First-principles data

compound, space group, system, functional, remark, result
CrLiBr4, -, 2D form, r²SCAN, -, lattice constant a 3.716 Å; lattice constant b 6.614 Å; height between the outermost atoms 2.904 Å
monoclinic MnIr2Te6 (010) surface, C2/m, thickness t = 5.9 Å, HSE06, -, calculated band gap 0.00 eV
tetragonal ZnNa2SiSe4 (100) surface, I-4, thickness t = 6.7 Å, PBEsol, -, calculated smallest direct gap 2.331 eV
Heusler Pd2MgSb, -, -, PET-MAD-S 1.6 (machine-learned potential), -, volume 17.2 Å³/atom
orthorhombic Bi3IrO7, Cmcm, "P_Bi defect (4-fold site), 1 out of 12", HSE06, doubtful: it includes the strain energy of another functional's geometry, substitution energy -1.03 eV
orthorhombic GaBP2, Cmmm, -, r²SCAN, -, bulk modulus 109 GPa
cubic Pd2P (111) surface, Fm-3m, thickness t = 16.3 Å, BEEF-vdW, -, work function 4.61 eV
Ba2Sr6Au, Fm-3m, "neutral Ba interstitial, 36-atom cell, from the pure elements", r²SCAN, -, formation energy 1.71 eV
tetragonal Au2Sr2Sb, P4/mbm, -, HSE06, -, calculated band gap 0.00 eV
Sb2STe2, -, "V_S^0 defect (6-fold site) in a sheet, 40-atom supercell", TASK, "doubtful: the cells may differ in a second way, such as a distortion that only some of them made, so their differences needn't come from the stated change", ionization energy 5.45 eV
monoclinic SnGe3STe3, Pm, "Se_Te defect (next to 6 Ge), 1 out of 12", r²SCAN, -, lattice constant a 4.487 Å; lattice constant b 8.256 Å; lattice constant c 6.044 Å; mean distance from the doped site to its 6 nearest neighbours 3.073 Å; change in volume per atom -0.686 %
tetragonal Pd3Sc2Mg, P4/mmm, "V_Sc^0 defect, 24-site supercell, all Δμ = 0 relative to the elemental phases", PET-OMAD-S (machine-learned potential), -, formation energy 2.76 eV
tetragonal In2GeTe (110) surface, I-42d, thickness t = 4.5 Å, PBEsol, -, electron affinity 3.76 eV
rhombohedral SnAg6Mg8 (0001) surface, R-3, thickness t = 11.2 Å, MACE-MPA-0 (machine-learned potential), -, surface energy 0.67 J/m2
orthorhombic Mn2Li4Br7Cl, Imm2, intermediate pair configuration, PBEsol, -, net spin moment of the cell 20 μB; largest spin moment on one atom 4.475 μB; interaction energy of the pair (negative for attraction) -0.013 eV
BiZrSc, -, "(001) thin film, approximately 8 Å thick, indexed in the ordered unit cell, with Lu on the outermost Sc sites", mTASK, -, density of states within about 0.2 eV of the Fermi level 0.471 states/eV per atom
cubic Pd13Te3, Fd-3m, -, r2SCAN+SOC, -, density of states within about 0.4 eV of the Fermi level 0.554 states/eV per atom
tetragonal Ir3Sc2Y (110) surface, P4/mmm, thickness t = 6.8 Å, LDA, doubtful, density of states within about 0.2 eV of the Fermi level 0.640 states/eV per atom
tetragonal Ga6Sr (101) surface, P4/nbm, thickness t = 9.5 Å, PBEsol, "doubtful: the cells may differ in a second way, such as a distortion that only some of them made, so their differences needn't come from the stated change", surface energy 0.92 J/m2
monoclinic LaAs2 (lanthanum diarsenide), P21/c, "(001) surface, thickness t = 5.1 Å", HSE06, -, mean distance to the nearest neighbour 2.656 Å; distance between the film's outermost nuclei 3.343 Å; shortest distance between two atoms 2.504 Å
orthorhombic HgAgSBr, Pmma, "Au_Hg defect (site 1 of 2), 12.5% Au doping", HSE06, doubtful: it relaxed to a cell whose proportions differ from the given one's by over 8%, calculated widest gap near the Fermi level 2.160 eV; calculated gap between filled and empty levels 0.000 eV
Ti2TeSe6, -, "vanadium dopant on a Te site in a sheet, 1 out of 5", r²SCAN, -, lattice constant a 3.674 Å; lattice constant b 19.27 Å; height between the outermost atoms 3.181 Å; mean distance from the doped site to its 6 nearest neighbours 2.551 Å; change in area per atom -1.852 %
ilmenite-type magnesium metasilicate, -, "Cd_Si defect, 1 out of 8", PBEsol, -, net spin moment of the cell 2 μB; largest spin moment on one atom 0.241 μB
tetragonal CuRh5Fe4 (101) surface, P4/mmm, thickness t = 5.8 Å, PET-OMat-S (machine-learned potential), -, surface energy 2.23 J/m2
tetragonal NiCo2Y3, P4/mmm, -, r2SCAN+rVV10, -, formation energy -0.20 eV/atom
hexagonal LaBr3, P63/m, "(0001) surface, 11.1 Å film", r2SCAN+D4, -, electron affinity 3.39 eV
hexagonal V3S4 (trivanadium tetrasulfide), P63/m, "B_S defect (6-fold site), 1 out of 16", PBEsol, -, density of states within about 0.4 eV of the Fermi level 0.567 states/eV per atom
In2SnS5, P1, "Al substituting for In (site 1 of 2), 1 in 8", r2SCAN+D3(BJ), -, substitution energy -1.23 eV
monoclinic PtPd8Cu2, C2/m, -, AM05, -, density of states within about 0.4 eV of the Fermi level 1.404 states/eV per atom
monoclinic Pd3Cu3TiY, Pm, -, WC, doubtful: it includes the strain energy of another functional's geometry, formation energy -0.42 eV/atom
orthorhombic Mg3S2Se (100) surface, Immm, thickness t = 3.7 Å, PBEsol, -, electron affinity 3.42 eV
rhombohedral ScMgS2 (10-10) surface, R-3m, thickness t = 10.4 Å, HSE06, -, calculated band gap 0.00 eV